First-principles data

loss of one H atom from adsorbed CHCCC to the Ru(10-15) surface, leaving CCCC* and H* / harmonic transition-state theory on rev-vdW-DF2 (remark: this method missed its lab check on barriers) / log10 k_fwd (s⁻¹) at 200 °C: 7.5 / log10 k_fwd (s⁻¹) at 300 °C: 8.5 / log10 k_fwd (s⁻¹) at 400 °C: 9.1 / log10(k_rev/s⁻¹) at 300 °C, per site at unit coverages: 6.3
the reaction CH3C(CH)OH* → CH3C(CH)O* + H* on Mo(110) / harmonic transition-state theory on r2SCAN+rVV10//rev-vdW-DF2 (remark: the same calculation in rev-vdW-DF2 missed its lab check on barriers) / log10 k_fwd (s⁻¹) at 200 °C: 9.5 / log10 k_fwd (s⁻¹) at 300 °C: 10.2 / log10 k_fwd (s⁻¹) at 400 °C: 10.7 / log10(k_rev/s⁻¹) at 300 °C, per site at unit coverages: -1.0
cyclo[CCHCHCHCH](ads) → CHCHCHCHC(ads) on Ir(111) / harmonic transition-state theory on rev-vdW-DF2 (remark: this method missed its lab check on barriers) / log10 k_fwd (s⁻¹) at 200 °C: 4.1 / log10 k_fwd (s⁻¹) at 300 °C: 5.6 / log10 k_fwd (s⁻¹) at 400 °C: 6.8 / log10 of the reverse rate coefficient in s⁻¹ at 300 °C: -1.1
dissociation of adsorbed NHNH into 2 adsorbed NH on Rh(211) / harmonic transition-state theory on r2SCAN+rVV10//rev-vdW-DF2 (remark: the same calculation in rev-vdW-DF2 missed its lab check on barriers; the slab's lower magnetic state isn't used) / log10 k_fwd (s⁻¹) at 200 °C: 5.3 / log10 k_fwd (s⁻¹) at 300 °C: 6.8 / log10 k_fwd (s⁻¹) at 400 °C: 7.8 / log10(k_rev/s⁻¹) at 300 °C, per site at unit coverages: -3.5 / log10 of the reactive sticking coefficient at 300 °C: 0.0